First-principles data

At the the Bethe-Salpeter equation (on r²SCAN's bands, from HSE06's gap) level, SbBr3 (Pnma) (gap: HSE06) shows a photon energy of the first bright exciton (counted from HSE06's gap) of 3.20 eV.

At the the Bethe-Salpeter equation (on r²SCAN's bands, from HSE06's gap) level, K₂MgS₂ (potassium magnesium sulfide) (Ibam) (gap: HSE06) shows a photon energy of the first bright exciton (counted from HSE06's gap) of 3.74 eV.